First-principles data

Task: estimate the hybrid DFT (HSE06) result for Au1 Br4 Cu1 I2 Rb2 (Fmmm, No. 69) (remark: doubtful: the cell and its end members may not have kept one structure).
Answer: energy of mixing ΔE_mix (reference states: Rb₂CuAuI₆ and Rb₂CuAuBr₆, both in space group I4/mmm) -4.866 meV per atom